Computed values

According to LAK on r2SCAN geometries, an O atom (neighbours Ga at 1.83 Å (which has 4 O), Ga at 1.93 Å (5 O), Ga at 1.96 Å (4 O); 1.99 Å from the defect) at an O vacancy (charge +1; the missing O was bonded to 3 Ga; nearest metals Ga at 1.6 Å, Ga at 1.9 Å, Ga at 2.3 Å, Ga at 3.0 Å and Ga at 3.7 Å) in amorphous Ga₂O₃ (a-Ga₂O₃) (remark: not checked against measurements; a learned potential made the glass; this form is never the stable one in HSE06) has an isotropic ¹⁷O hyperfine coupling of -68.2 MHz, a principal ¹⁷O hyperfine value (smallest in size) of -58.1 MHz, a principal ¹⁷O hyperfine value (middle in size) of -58.5 MHz and a principal ¹⁷O hyperfine value (largest in size) of -88.1 MHz.
According to HSE06 on r2SCAN geometries, an O atom (neighbours Zn at 1.87 Å (which has 3 O), Zn at 2.02 Å (4 O), In at 2.13 Å (6 O); 2.38 Å from the defect) with the most spin in its sphere at interstitial H (charge 0; as H on metal; nearest metals Zn at 1.7 Å, Zn at 1.8 Å, Ga at 2.6 Å, Ga at 3.3 Å and Zn at 3.3 Å) in InGaZnO₄ (amorphous, low density, 5.53 g/cm³) (remark: a learned potential made the glass; this form is never the stable one in HSE06) has an isotropic ¹⁷O hyperfine coupling of -37.0 MHz, a principal ¹⁷O hyperfine value (smallest in size) of 22.0 MHz, a principal ¹⁷O hyperfine value (middle in size) of 22.0 MHz and a principal ¹⁷O hyperfine value (largest in size) of -154 MHz.
At the LAK on r2SCAN geometries level, an O atom (neighbours Ga at 1.87 Å (which has 4 O), Ga at 1.88 Å (4 O), In at 2.12 Å (4 O); 2.82 Å from the defect) at an O vacancy (charge +1; the missing O was bonded to 1 In, 1 Ga and 1 Zn; nearest metals Ga at 1.7 Å, In at 1.9 Å, Zn at 2.0 Å, Ga at 3.2 Å and Zn at 3.5 Å) in amorphous oxide with a metal composition of In:Ga:Zn = 2:1:1 (remark: not checked against measurements; a learned potential made the glass; this form is never the stable one in HSE06) shows an isotropic ¹⁷O hyperfine coupling of -51.1 MHz, a principal ¹⁷O hyperfine value (smallest in size) of -42.1 MHz, a principal ¹⁷O hyperfine value (middle in size) of -42.3 MHz and a principal ¹⁷O hyperfine value (largest in size) of -68.9 MHz.
At the LAK on r2SCAN geometries level, an O atom (neighbours Ga at 1.91 Å (which has 4 O), Zn at 2.00 Å (4 O), In at 2.20 Å (6 O), In at 2.30 Å (4 O); 3.32 Å from the defect) at an O vacancy holding one H (charge 0; as H on metal; the missing O was bonded to 2 In and 2 Zn; nearest metals In at 1.9 Å, Zn at 2.0 Å, Zn at 2.2 Å, In at 2.7 Å and Zn at 3.5 Å) in amorphous oxide with a metal composition of In:Ga:Zn = 1:1:2 (remark: not checked against measurements; a learned potential made the glass; this form is never the stable one in HSE06) shows an isotropic ¹⁷O hyperfine coupling of -48.2 MHz, a principal ¹⁷O hyperfine value (smallest in size) of -40.7 MHz, a principal ¹⁷O hyperfine value (middle in size) of -40.7 MHz and a principal ¹⁷O hyperfine value (largest in size) of -63.2 MHz.
At the r2SCAN level, an O atom (neighbours Ga at 1.94 Å (which has 3 O), Ga at 1.97 Å (5 O), In at 2.22 Å (6 O), In at 2.34 Å (5 O); 2.84 Å from the defect) at an O vacancy (charge +1; the missing O was bonded to 1 In and 2 Ga; nearest metals Ga at 1.5 Å, Ga at 2.5 Å, In at 2.6 Å, In at 3.4 Å and Ga at 3.6 Å) in amorphous indium-gallium oxide (1:5 In:Ga) (remark: not checked against measurements; a learned potential made the glass; this form is never the stable one in HSE06) shows an isotropic ¹⁷O hyperfine coupling of -76.2 MHz, a principal ¹⁷O hyperfine value (smallest in size) of -67.3 MHz, a principal ¹⁷O hyperfine value (middle in size) of -67.6 MHz and a principal ¹⁷O hyperfine value (largest in size) of -93.7 MHz.
According to r2SCAN, an O atom (neighbours Ga at 1.92 Å (which has 4 O), In at 2.23 Å (4 O), In at 2.23 Å (6 O); 3.18 Å from the defect) at an O vacancy holding one H (charge 0; as H on metal; the missing O was bonded to 1 In and 2 Ga; nearest metals In at 1.5 Å, Ga at 1.8 Å, Zn at 2.3 Å, Ga at 2.8 Å and Zn at 3.7 Å) in amorphous oxide with a metal composition of In:Ga:Zn = 1:2:1 (remark: not checked against measurements; a learned potential made the glass; this form is never the stable one in HSE06) has an isotropic ¹⁷O hyperfine coupling of -36.2 MHz, a principal ¹⁷O hyperfine value (smallest in size) of -19.6 MHz, a principal ¹⁷O hyperfine value (middle in size) of -19.9 MHz and a principal ¹⁷O hyperfine value (largest in size) of -69.2 MHz.
At the LAK on r2SCAN geometries level, an O atom (neighbours Ga at 1.86 Å (which has 4 O), Zn at 1.95 Å (3 O), Zn at 2.00 Å (4 O), Zn at 2.02 Å (4 O); 3.37 Å from the defect) at an O vacancy (charge +1; the missing O was bonded to 4 Zn; nearest metals Zn at 1.8 Å, Zn at 1.9 Å, Zn at 2.4 Å, Zn at 3.0 Å and Zn at 3.1 Å) in amorphous gallium-zinc oxide (1:5 Ga:Zn) (remark: not checked against measurements; a learned potential made the glass; this form is never the stable one in HSE06) shows an isotropic ¹⁷O hyperfine coupling of -34.6 MHz, a principal ¹⁷O hyperfine value (smallest in size) of -27.3 MHz, a principal ¹⁷O hyperfine value (middle in size) of -27.5 MHz and a principal ¹⁷O hyperfine value (largest in size) of -49.0 MHz.
At the LAK on r2SCAN geometries level, an O atom (neighbours Ga at 1.86 Å (which has 4 O), Ga at 1.93 Å (5 O), Ga at 1.95 Å (3 O); 4.97 Å from the defect) at an O vacancy (charge +1; the missing O was bonded to 1 In and 2 Ga; nearest metals Ga at 1.7 Å, In at 1.9 Å, Ga at 2.3 Å, In at 2.7 Å and Ga at 3.5 Å) in amorphous indium-gallium oxide (1:2 In:Ga) (remark: not checked against measurements; a learned potential made the glass; this form is never the stable one in HSE06) shows an isotropic ¹⁷O hyperfine coupling of -69.6 MHz, a principal ¹⁷O hyperfine value (smallest in size) of -59.0 MHz, a principal ¹⁷O hyperfine value (middle in size) of -59.1 MHz and a principal ¹⁷O hyperfine value (largest in size) of -90.7 MHz.
At the r2SCAN level, an O atom (neighbours In at 2.23 Å (which has 6 O), In at 2.36 Å (6 O), Zn at 2.38 Å (5 O), In at 2.39 Å (4 O), In at 2.40 Å (6 O); 2.5 Å from the defect) at an O vacancy (charge +1; the missing O was bonded to 2 In and 2 Zn; nearest metals In at 1.7 Å, In at 2.1 Å, Zn at 2.4 Å, Zn at 2.7 Å and Zn at 2.9 Å) in amorphous oxide with a metal composition of In:Ga:Zn = 5:1:6 (remark: not checked against measurements; a learned potential made the glass; it may ionize in a larger cell; this form is never the stable one in HSE06) shows an isotropic ¹⁷O hyperfine coupling of -45.1 MHz, a principal ¹⁷O hyperfine value (smallest in size) of -33.3 MHz, a principal ¹⁷O hyperfine value (middle in size) of -33.7 MHz and a principal ¹⁷O hyperfine value (largest in size) of -68.4 MHz.
At the LAK on r2SCAN geometries level, an O atom (neighbours Ga at 1.85 Å (which has 3 O), Ga at 1.87 Å (4 O), In at 2.13 Å (5 O); 3.13 Å from the defect) at an O vacancy holding one H (charge 0; as H on metal; the missing O was bonded to 2 Ga and 1 Zn; nearest metals Ga at 1.7 Å, Ga at 1.8 Å, Zn at 2.0 Å, Ga at 3.5 Å and Zn at 3.6 Å) in amorphous oxide with a metal composition of In:Ga:Zn = 1:3:2 (remark: not checked against measurements; a learned potential made the glass; this form is never the stable one in HSE06) shows an isotropic ¹⁷O hyperfine coupling of -57.3 MHz, a principal ¹⁷O hyperfine value (smallest in size) of -46.1 MHz, a principal ¹⁷O hyperfine value (middle in size) of -46.4 MHz and a principal ¹⁷O hyperfine value (largest in size) of -79.3 MHz.
According to r2SCAN, an O atom (neighbours Ga at 1.83 Å (which has 3 O), Ga at 1.85 Å (4 O), Zn at 2.04 Å (4 O); 3.05 Å from the defect) at an O vacancy holding one H (charge 0; as H on metal; the missing O was bonded to 2 Ga and 1 Zn; nearest metals Ga at 1.8 Å, Ga at 2.0 Å, Zn at 2.4 Å, Ga at 3.6 Å and Ga at 3.7 Å) in amorphous Ga-Zn oxide (Ga:Zn = 1:1) (remark: not checked against measurements; a learned potential made the glass; this form is never the stable one in HSE06) has an isotropic ¹⁷O hyperfine coupling of -37.0 MHz, a principal ¹⁷O hyperfine value (smallest in size) of -26.8 MHz, a principal ¹⁷O hyperfine value (middle in size) of -27.3 MHz and a principal ¹⁷O hyperfine value (largest in size) of -57.0 MHz.
At the HSE06 on r2SCAN geometries level, an O atom (neighbours Ga at 1.86 Å (which has 4 O), Ga at 1.90 Å (4 O), Ga at 2.08 Å (5 O); 1.71 Å from the defect) at an O vacancy (charge +1; the missing O was bonded to 2 Ga and 1 Zn; nearest metals Ga at 1.7 Å, Ga at 2.5 Å, Zn at 2.8 Å, Ga at 3.4 Å and Ga at 3.6 Å) in amorphous gallium-zinc oxide (5:1 Ga:Zn) (remark: not checked against measurements; a learned potential made the glass; it may ionize in a larger cell; this form is never the stable one in HSE06) shows an isotropic ¹⁷O hyperfine coupling of -144 MHz, a principal ¹⁷O hyperfine value (smallest in size) of -135 MHz, a principal ¹⁷O hyperfine value (middle in size) of -135 MHz and a principal ¹⁷O hyperfine value (largest in size) of -162 MHz.
According to r2SCAN, an O atom (neighbours Zn at 1.93 Å (which has 3 O), Zn at 1.96 Å (4 O), Zn at 1.98 Å (4 O), In at 2.35 Å (6 O); 2.64 Å from the defect) at interstitial H (charge 0; as H on metal; nearest metals Zn at 1.8 Å, Zn at 1.8 Å, In at 3.0 Å, In at 3.1 Å and Zn at 3.2 Å) in amorphous In-Zn oxide (In:Zn = 1:2) (remark: a learned potential made the glass; the structure isn't a minimum in HSE06; this form is never the stable one in HSE06) has an isotropic ¹⁷O hyperfine coupling of -17.2 MHz, a principal ¹⁷O hyperfine value (smallest in size) of -2.0 MHz, a principal ¹⁷O hyperfine value (middle in size) of -2.3 MHz and a principal ¹⁷O hyperfine value (largest in size) of -47.3 MHz.
At the LAK on r2SCAN geometries level, an O atom (neighbours Ga at 1.90 Å (which has 3 O), Ga at 1.96 Å (5 O), In at 2.13 Å (5 O); 2.66 Å from the defect) at an O vacancy holding two H (charge +1; as H2; the missing O was bonded to 1 In, 2 Ga and 1 Zn; nearest metals Ga at 2.1 Å, Ga at 2.3 Å, In at 2.4 Å, Zn at 2.8 Å and Ga at 3.4 Å) in amorphous oxide with a metal composition of In:Ga:Zn = 2:3:1 (remark: not checked against measurements; a learned potential made the glass; this form is never the stable one in HSE06) shows an isotropic ¹⁷O hyperfine coupling of -54.2 MHz, a principal ¹⁷O hyperfine value (smallest in size) of -44.1 MHz, a principal ¹⁷O hyperfine value (middle in size) of -44.5 MHz and a principal ¹⁷O hyperfine value (largest in size) of -74.1 MHz.
According to LAK on r2SCAN geometries, an O atom (neighbours In at 2.04 Å (which has 4 O), In at 2.11 Å (6 O), In at 2.15 Å (5 O); 3.33 Å from the defect) at an O vacancy (charge +1; the missing O was bonded to 4 In; nearest metals In at 2.0 Å, In at 2.3 Å, In at 2.6 Å, In at 3.4 Å and In at 3.9 Å) in amorphous indium-gallium oxide (3:1 In:Ga) (remark: not checked against measurements; a learned potential made the glass; it may ionize in a larger cell; this form is never the stable one in HSE06) has an isotropic ¹⁷O hyperfine coupling of -37.0 MHz, a principal ¹⁷O hyperfine value (smallest in size) of -27.5 MHz, a principal ¹⁷O hyperfine value (middle in size) of -27.6 MHz and a principal ¹⁷O hyperfine value (largest in size) of -55.9 MHz.